Computed values

Formula; Space group; Functional; Result
orthorhombic Zr2ZnGa5; No. 65; PET-MAD-S 1.6 (machine-learned potential); "Hill shear modulus 71.51 GPa; Hill-averaged Young's modulus 173.4 GPa; Poisson's ratio (Hill) 0.212; polycrystalline longitudinal elastic wave velocity v_l 5.197 km/s; transverse elastic wave velocity in the polycrystal 3.141 km/s; elastic Debye temperature θ_D 401.4 K"
monoclinic Gd2La2ON3; No. 6; SevenNet-l3i5 (machine-learned potential); formation energy per atom -1.9 eV atom⁻¹
monoclinic CdZnSe2; No. 8; HSE; "cell length a 13.86 Å; unit-cell parameter b 4.169 Å; length of lattice vector c 7.283 Å; mass density 5.379 g/cm3; mean NN distance 2.517 Å; angle between the a and c axes of the conventional cell 99.74 °"
tetragonal Ca2SeH2; No. 139; r²SCAN; static relative permittivity 14